Computed values

Task: estimate the the Bethe-Salpeter equation for an X-ray absorption spectrum (on r2SCAN's bands) result for trifluorosulfonium tetrafluoroborate in Pnma, No. 62 (element: S).
Answer: cross-section at the first peak of the S K edge by the Bethe-Salpeter equation 1.46 Mb

Task: estimate the the Bethe-Salpeter equation for an X-ray absorption spectrum (on r2SCAN's bands) result for SiS2F12 in R-3, No. 148.
Answer: cross-section at the first peak of the S K edge by the Bethe-Salpeter equation 1.53 Mb

Task: estimate the the Bethe-Salpeter equation for an X-ray absorption spectrum (on r2SCAN's bands) result for zinc-blende BeS in F-43m.
Answer: cross-section at the first peak of the S K edge by the Bethe-Salpeter equation 0.29 Mb

Task: estimate the the Bethe-Salpeter equation for an X-ray absorption spectrum (on r2SCAN's bands) result for sulfur tetrafluoride in P-421m, No. 113.
Answer: cross-section at the first peak of the S K edge by the Bethe-Salpeter equation 0.71 Mb